r²SCAN run on LiEuGaF6 [P-31c] finished: electron density of states mass = 0.34 m_e, effective density of conduction states at 300 K = 5.1e+18 per cm³, distance to the next conduction band of its spin = 1.23 eV, distance to the conduction bottom of the other spin = 0.22 eV, distance to the next valence band of its spin = 0.00 eV
r²SCAN run on V5Mo4Au [P4/mmm] finished: log moment slope with log volume = 3.15, hydrostatic bulk modulus = 212 GPa
HSE run on Li2NiMn3O8 [P4332] finished: computed least direct gap = 3.56 eV
r²SCAN run on Pd₈Se [P6̄2m] finished: reflectance (450 nm) = 64 %, reflectance (550 nm) = 64 %, reflectance (633 nm) = 66 %, reflectance (650 nm) = 68 %